Q: What does r2SCAN give for Zn2Ga2O5 in R3m?
A: The enthalpy of formation is -1.84 eV per atom.

Task: estimate the r2SCAN result for NaLi2AsO4 in Pmn21.
Answer: enthalpy of formation -2.02 eV per atom